Simulation summary

r2SCAN gives Sr6BiAlB6O18 (R-3) (remark: without LO-TO splitting) a top zone-centre optical mode of 1342 cm-1.

r2SCAN gives Gd3AlO (P4/mbm) an average volume per atom of 22.2 Å³ per atom.